crystal & space group & case & measured & method & remark & result \\
\hline
wurtzite BeO & P63mc & In on Be's site, charge -1, no free-carrier scattering, 1e20 defects/cm³ & - & r2SCAN + T-matrix and Boltzmann transport & this method missed its lab check on dopants that give free carriers & mean phonon-defect scattering rate τ⁻¹ at 3 THz from the mass perturbation V_M alone 21 ns⁻¹; mean phonon-defect scattering rate τ⁻¹ at 4 THz from the mass perturbation V_M alone 310 ns⁻¹; mean phonon-defect scattering rate τ⁻¹ at 6 THz from the mass perturbation V_M alone 140 ns⁻¹; mean phonon-defect scattering rate τ⁻¹ at 8 THz from the mass perturbation V_M alone 58 ns⁻¹; mean phonon-defect scattering rate τ⁻¹ at 12 THz from the mass perturbation V_M alone 48 ns⁻¹; mean phonon-defect scattering rate τ⁻¹ at 16 THz from the mass perturbation V_M alone 59 ns⁻¹ \\
Ga-N bond breaking by acid hydrolysis (H3O⁺, aqueous) in the Ga(OH)2(H2O)-NH2 cluster model of GaN & - & 3 additional explicit water molecules, 1 M etchant, hydrolysis & - & ωB97M-V/C-PCM//B3LYP-D4 & this method missed its lab check; the metal has fewer neighbors than in many solids, so may react far more easily than its film; the metal may hold too few waters; ωB97M-V's barriers on metals are below measured ones & ΔG‡(25 °C, largest rise from reactants or any earlier minimum) 38.9 kJ/mol; log10 of the Eyring rate constant per bond (s⁻¹) at 25 °C and 1 M etchant 6.0 \\
amorphous phase of In-Ga-Zn-O with 1:2:1 cation stoichiometry & - & O atom (of a hydroxyl; neighbours Zn at 2.03 Å (which has 4 O), Zn at 2.05 Å (4 O), Zn at 2.17 Å (3 O); H at 0.966 Å; 0.97 Å from the defect) at an O vacancy holding two H (charge +2; as one H on metal and a hydroxyl; the missing O was bonded to 1 In, 2 Ga and 1 Zn; nearest metals Zn at 1.8 Å, In at 2.0 Å, Ga at 2.4 Å, Ga at 2.8 Å and Ga at 3.2 Å) & - & r2SCAN & such values missed their lab check; a learned potential made the glass; includes a lasting rearrangement of the glass & ¹⁷O quadrupole coupling constant (C_Q) -6.78 MHz; asymmetry parameter η of the electric field gradient tensor 0.27 \\
H2O adsorbate on TaSi2(10-12), Si-terminated & - & - & - & rev-vdW-DF2 & this method missed its lab check & E_ad (negative = bound) -0.43 eV \\
adsorbate-free (111) surface of CoSi2 with Si/Co/Si as its top three atomic layers & - & surface Si atom (bonded to 3 Co and Si, and to N of the adsorbate; 0.1 Å above the adsorbate-free surface's top heavy atom) beside intact adsorbed HfCp(NMe2)3, 0.91 nm⁻² coverage & - & r2SCAN+rVV10 & - & shortest Si–Co bond 2.26 Å; maximum bond distance r_max(Si–Co) 2.32 Å; d(Si–Si) 2.60 Å; substrate–adsorbate bond distance d(Si–N) 1.88 Å \\
the aqueous equilibrium [Al(C2H6O7P2)(H2O)5]⁺ ⇌ [Al(C2H5O7P2)(H2O)4] + H2O + H⁺ & - & ligand, in any protonation state: 1-hydroxyethane-1,1-diphosphonate & - & ωB97M-V/SMD//B3LYP-D4 with no outer waters and a literature proton hydration energy & this method missed its lab check; the method's mean absolute error on like measurements is 4.1 log units & acidity constant pK_a at 25 °C -3.5; standard Gibbs free energy of reaction at 25 °C -19.8 kJ/mol \\
m-HfO2 & - & nickel interstitial defect (Ni_i), q = +2, without phonon-carrier scattering, orientational average & - & PBEsol (partly with r2SCAN force constants) + T-matrix and Boltzmann transport & the same calculation in r2SCAN missed its lab check on dopants that give free carriers; the defect's scattering is probably a little low; the host's anharmonic force constants fit less well than usual & threshold defect concentration (10% decrease in lattice thermal conductivity κ_lat, 300 K) 6.7e+19 per cm³ \\
bare Si0.5Ge0.5(100), with buckled dimers (p(2×2)) versus amorphous SiO2 with 4.1 OH per nm² & - & initial uptake of SiCl4 with no inhibitor, under 10 Pa of precursor & - & transition-state theory on r2SCAN+rVV10 (no better than guessing on published processes) & this method missed its lab check on sticking probabilities; first steps on ideal surfaces, not a film's selectivity; one patch of a glass that a learned potential made; the reference surface relaxed to a lower form; the slab has a lower form; this approach missed its lab check on selectivity; uptake on bare SiGe is rough & log10 of the uptake rate on bare SiGe over that on SiO2 (400 °C) 4.9; log10 of the uptake rate on bare SiGe over that on SiO2 (500 °C) 4.2 \\
N on O's site in amorphous In-Ga-Zn oxide (In:Ga:Zn = 2:1:1) & - & at an O site originally bonded to Ga at 1.79 Å, Zn at 1.93 Å, In at 2.08 Å & - & r2SCAN & a learned potential made the glass; not checked against measurements, and a related check on crystals missed; the RPA puts such levels lower in energy; one site in one model & E_c − ε(+/−) 0.16 eV \\
V_O in amorphous Ga-Zn-O (Ga:Zn = 1:2 at. ratio) & - & averaged over samples, Fermi level at E_C, chemical potential from ½O2 & - & DD-PBE0 & a learned potential made the glass; not checked against measurements & formation energy of the most favorable site in the +2 charge state 4.15 eV; formation energy of the most favorable site in the 0 charge state 2.93 eV \\
amorphous oxide of Ga and Zn in the atomic ratio 1:1 & - & Ga atom (neighbours O at 1.81, 1.83, 1.85 and 1.92 Å; nearest metal Zn at 2.78 Å; 3.01 Å from the defect) at interstitial H (charge 0; as H on metal; nearest metals Zn at 1.7 Å, Zn at 2.0 Å, Ga at 3.0 Å, Ga at 3.1 Å and Ga at 3.1 Å) & - & HSE06 on r2SCAN geometries & a learned potential made the glass; this method's Ga and In couplings were 30 to 70% too small in two measured radicals; the isotropic part lacks core polarization; this form is never the stable one in HSE06 & isotropic average Tr(A)/3 of the ⁶⁹Ga hyperfine tensor -25.7 MHz; principal ⁶⁹Ga hyperfine coupling constant of smallest magnitude -24.1 MHz; intermediate-magnitude principal value of the ⁶⁹Ga hyperfine tensor -26.0 MHz; ⁶⁹Ga hyperfine principal value (largest in magnitude) -27.1 MHz \\
F-doped amorphous Ga-Zn-O (one F_O, Ga:Zn = 2:1) & - & site: O, original coordination: 2 Ga (1.80, 1.84 Å) + 1 Zn (2.13 Å), Fermi level: CBM, reference states: ½F2 and ½O2 & - & DD-PBE0 & a learned potential made the glass; not checked against measurements; one site in one model & formation energy of the defect in the +1 charge state 0.08 eV \\
layered hexagonal Ga0.75Sc0.25N doped with 4.17 cat% B, held flat & - & 0 GPa, Ga34Sc12B2N48 quasirandom supercell, single configuration & - & HSE06 on r2SCAN+rVV10 geometries & not checked against measurements & ΔE relative to wurtzite 257.1 meV per formula unit \\
gas-phase unimolecular decomposition of the TaO2Cl cation to TaOCl + O⁺ & - & - & - & ωB97M-V//ωB97X-D3(BJ) & not checked against measurements; a ground state's spin is unsure; spin-contaminated; lacks the spin-orbit correction & ΔE_diss(0 K) 10.16 eV \\
the gas-phase dissociative electron attachment e⁻ + NiF3 → NiF2⁻ + F & - & - & - & B2GP-PLYP-D3(BJ)//ωB97X-D3(BJ) & not checked against measurements; an electronic state is unsure; spin-contaminated & thermodynamic threshold energy at 0 K -0.57 eV \\
stack of α-In2Se3 (fourfold side down), α-In2Se3 (fourfold side down) and α-In2Se3 (fourfold side up) (bottom to top) in AbBcA CbBaC AcBbA stacking & - & registry given bottom first, anions in caps & - & r2SCAN+rVV10 & not checked against measurements & a (fixed at the monolayer value) 4.028 Å; magnitude of the electrostatic potential step across a lone α-In2Se3 layer on this lattice 1.364 V \\
InGaZnO4 & P2/m & hydrogen-vacancy pair (H_i–v_Zn), Ga and Zn ordered in rows, charge 0, spin 1/2, about C1 symmetry, nucleus: H with 1 O at 0.98 Å, part of the defect, 2.29 Å from the atom with the most spin & - & HSE06 & this charge is never the stable one & ¹H HFC A_xx (principal value of smallest magnitude) -4.01 MHz; ¹H principal hyperfine coupling constant (intermediate in magnitude) -5.92 MHz; largest-magnitude principal value of the ¹H hyperfine tensor 10.2 MHz \\
amorphous Si3N4 with 4.3 NH2 and 4.3 NH per nm² & - & reaction AcOH → OAc* + H* (by O-H scission, opening one of the surface's Si-N bonds; AcOH = acetic acid), 1.16 nm² cell, gas at 10 Pa & - & transition-state theory on r2SCAN+rVV10 & this method missed its lab check on sticking probabilities; its edge-sharing tetrahedra may be unusually reactive; one patch of a glass that a learned potential made; the product can fall back, so it assumes a further step that takes 1 s; the slab has a lower form; with estimated vibrations & lg(r_net / s⁻¹) per site, competing pathways excluded, T = 150 °C 1.0; lg(r_net / s⁻¹) per site, competing pathways excluded, T = 250 °C -1.9; lg(r_net / s⁻¹) per site, competing pathways excluded, T = 350 °C -3.8; lg(r_net / s⁻¹) per site, competing pathways excluded, T = 450 °C -5.2 \\
pseudomorphic Ir overlayer on Fe(100) & - & coverage of 1 monolayer & - & r2SCAN+rVV10 & - & work function 4.92 eV; nearest-neighbor distance from the first layer to substrate Fe 2.49 Å; q_Bader per atom (first layer) -0.53 e; surface-layer spin moment per atom, magnitude, from Hirshfeld analysis 0.96 μ_B; d-band center of the top layer relative to the Fermi level -1.85 eV \\
a vacancy of O at the 180° domain wall on (100) in tetragonal BaTiO3 & - & with a and b clamped to SrTiO3, charge +2, defect at (0.5, 0.5, 0) of the non-polar parent's cell, one defect per 65 Å² of wall & - & r2SCAN+rVV10 & not checked against measurements; the defect partly reverses its neighbours; uncorrected for its images' field, which can attract the wall & E_b to the domain wall (positive if attractive) 0.033 eV; abs(E_domain 1 − E_domain 2) of the defect 0.000 eV \\
free-standing wurtzite (P6_3mc) ZnO(10-10) slab with 6 cation layers & - & (2×1) surface cell of 34 Å², 1 H2O adsorbed per side & - & r2SCAN+rVV10 & not checked against measurements; sensitive to the arrangement of H; the k-mesh can miss a band edge & average bulk-based EA of the two surfaces 4.72 eV \\
pristine TiN (100) facet & - & surface N atom (bonded to 5 Ti, and to N of the adsorbate; level with the adsorbate-free surface's top heavy atom) beside reacted NF3 (split into N (on N and Ti) and 3 × F (on Ti)), 0.86 nm⁻² coverage & - & r2SCAN+rVV10 & other products may be lower & shortest N–Ti bond 2.12 Å; maximum bond distance r_max(N–Ti) 2.20 Å; bond length from surface N to adsorbate N 1.40 Å \\
TiSi2(011) surface & Fddd & outer planes as cut: Ti2/Si2/Si2/Ti2 at depths of 0.0/1.0/2.0/3.0 Å, axes: 4.8 × 8.3 × 8.5 Å & TiSi2 (Fddd): work function 4 eV (approximate mid-value of reported values) & rev-vdW-DF2 & not checked against measurements & workfunction 3.23 eV \\
ordered Hf0.5Zr0.5O2 & Cmmm & arsenic interstitial defect (As_i) & - & G0W0@r2SCAN + r2SCAN relaxation energies & a lower state may be missing; the host's gap may be too narrow; the carriers probably lie mostly on the host's atoms; not converged with the cell's size; not checked against measurements & ε(−/3−) − E_v 3.97 eV \\